First-principles data

- a-InGaZnO4 (cooling rate 3 K/ps), Ga atom (bonded to 4 O; 3.56 Å from the defect) at an O vacancy holding two H (charge +2; as one H on metal and a hydroxyl; the missing O was bonded to 2 In and 1 Zn; nearest metals In at 2.1 Å, Zn at 2.1 Å, In at 2.2 Å, Ga at 2.9 Å and Zn at 3.4 Å): r2SCAN meta-GGA (remark: such values missed their lab check; a learned potential made the glass) ⁷¹Ga NMR quadrupolar coupling parameter C_Q 20.7 MHz, electric-field-gradient (EFG) asymmetry η 0.47